Simulation summary

Task: estimate the PET-MAD (a learned potential) result for the Ru (11-24) grain boundary with O at interstitial site 2.
Answer: segregation energy normalized by the number of defects -1.04 eV and grain-boundary free volume 0.504 angstrom